First-principles data

compound  symmetry  case  theory  remark  result
(10-10)-oriented Sc<sub>2</sub>Ir<sub>3</sub>Ga surface  P-3m1, #164  film thickness 7.6 Å  r²SCAN  -  γ<sub>surf</sub> 2.22 J/m^2
LaZnGa3  I4mm  Al substituting for Ga (5-fold site), 1 in 15  HSE03  -  DOS within ~0.4 eV of E<sub>F</sub> 0.228 states/eV per atom
NaMnO<sub>4</sub>  P2<sub>1</sub>/c, #14  neutral vacancy on the O sublattice (site 4 of 4), 24-atom supercell  PBEsol  -  net spin magnetization integrated over the cell 2 μ_B; maximum site-projected spin moment 0.658 μ_B
(100)-oriented stannite-type CuZn<sub>2</sub>InS<sub>4</sub> surface  -  film thickness 10.8 Å  MACE-MPA-0 (machine-learned potential)  -  γ<sub>surf</sub> 0.90 J/m^2
In<sub>3</sub>Ga<sub>4</sub>P<sub>5</sub>As<sub>2</sub>  Cm, #8  -  HISS  -  calculated widest DOS gap near the Fermi level E<sub>F</sub> 1.425 eV; calculated E<sub>LUMO</sub> − E<sub>HOMO</sub> 1.425 eV
SrMoO<sub>4</sub>  P2<sub>1</sub>/c, #14  -  PBEsol  -  calculated band gap 4.21 eV
Pb<sub>4</sub>CdTe<sub>5</sub>  Immm, #71  -  PBEsol  -  E<sub>f</sub> -0.34 eV per atom
In<sub>3</sub>Ga<sub>5</sub>P<sub>2</sub>As<sub>6</sub>  Cm, #8  Bi at the As position (site 2 of 6), substituted fraction x = 1/18  HSE06  doubtful: the cell isn't fully relaxed  ΔE<sub>sub</sub> 1.08 eV
Ag<sub>6</sub>Cu<sub>5</sub>Al  Amm2, #38  neutral vacancy on the Cu sublattice (next to 7 Ag and 5 Cu), 36-atom supercell  HSE06  -  DOS within ~0.4 eV of E<sub>F</sub> 0.253 states/eV per atom
HfTi<sub>2</sub>N<sub>4</sub>  Cmcm, #63  -  BEEF-vdW  -  DOS within ~0.4 eV of E<sub>F</sub> 0.089 states/eV per atom
(0001)-oriented Co<sub>3</sub>Ga<sub>2</sub>Al<sub>2</sub> surface  R-3m, #166  film thickness 6.4 Å  SOGGA  -  electron work function 4.65 eV
Al<sub>2</sub>SiSe  I-42d, #122  Ge at the Si position, substituted fraction x = 1/8  HSE06  -  ΔE<sub>sub</sub> -0.23 eV
LiLaO<sub>2</sub>  P4/nmm, #129  -  PBEsol  -  m<sub>e</sub>* 0.61 m₀
Y3MoC3  Cmcm  -  r²SCAN  -  E<sub>f</sub> -0.52 eV per atom
La6PtSe5  C2/m  -  PBEsol  -  DOS within ~0.4 eV of E<sub>F</sub> 0.583 states/eV per atom; isotropic shear modulus μ (Hill approximation) 33.89 GPa; E<sub>VRH</sub> 88.36 GPa; VRH Poisson's ratio 0.304; longitudinal wave velocity of the polycrystalline aggregate 4.080 km/s; polycrystalline transverse sound velocity 2.167 km/s
TaMoN2  P2  -  PET-OMAD-S (machine-learned potential)  -  cell volume per atom 10.3 Å3/atom
Mg<sub>2</sub>Pt<sub>9</sub>Sb  P4/mmm, #123  neutral vacancy on the Mg sublattice, 24-atom supercell, elemental reference states  r2SCAN+SOC  -  energy of formation 3.38 eV
InGaAlSb<sub>3</sub>  Pm, #6  neutral In antisite on the Ga site (site 1 of 2), 48-atom supercell, elemental reference states  r²SCAN  -  energy of formation -0.06 eV
(010)-oriented Mg<sub>3</sub>S<sub>2</sub>Se surface  Immm, #71  film thickness 13.2 Å  PBEsol  -  γ<sub>surf</sub> 0.46 J/m^2
(11-20)-oriented Hf<sub>3</sub>N<sub>4</sub> surface  R-3m, #166  film thickness 8.5 Å  r²SCAN  -  γ<sub>surf</sub> 2.38 J/m^2
La<sub>3</sub>LuAl<sub>4</sub>O<sub>12</sub>  Im-3m, #229  -  MACE-MPA-0 (machine-learned potential)  -  cell volume per atom 10.8 Å3/atom
Al2SSe2  Imm2  -  MACE-MPA-0 (machine-learned potential)  -  cell volume per atom 24.7 Å3/atom
MgZrSb  P4/nmm  (100) surface, 10.8 Å film  r²SCAN  -  electron work function 3.95 eV
(11-20)-oriented Sc<sub>2</sub>HfIr<sub>2</sub> surface  P-3m1, #164  film thickness 4.5 Å  vdW-DF3-opt2  doubtful: it includes the strain energy of another functional's geometry  γ<sub>surf</sub> 1.75 J/m^2
MgVI<sub>4</sub>  -  neutral vacancy on the I sublattice (next to 2 Mg and 1 V) in a sheet, 36-atom supercell  r²SCAN  -  valence band maximum below the vacuum level 4.09 eV
MnFePt<sub>2</sub>Ni<sub>7</sub>  Cm, #8  -  MACE-MPA-0 (machine-learned potential)  -  E<sub>f</sub> -0.08 eV per atom
A15 Cr<sub>3</sub>Si  -  In at the Si position, substituted fraction x = 1/8  PBEsol  -  ΔE<sub>sub</sub> 3.49 eV
Pb5S2Se3  Immm  (010) surface, 12.1 Å film  HSE06  -  γ<sub>surf</sub> 0.13 J/m^2
(11-20)-oriented BaRuPtO<sub>6</sub> surface  P312, #149  film thickness 5.3 Å  HSE06  -  valence band maximum below the vacuum level 7.05 eV
CdHg<sub>5</sub>Se<sub>2</sub>Te<sub>4</sub>  Cm, #8  neutral Te antisite on the Hg site (site 3 of 5), 36-atom supercell, elemental reference states  PBEsol  -  energy of formation 1.56 eV
Tm  -  slab model of the (001) surface, t ≈ 8 Å, outermost Tm atoms replaced with Zr  LDA (VWN)  doubtful: the run may have ended in a false, metastable or unconverged electronic or spin state  total magnetic moment per atom 0.00 Bohr magnetons per atom
(100)-oriented NaSr<sub>3</sub>Sb<sub>2</sub>H surface  Immm, #71  film thickness 9.4 Å  r²SCAN  -  valence band maximum below the vacuum level 2.50 eV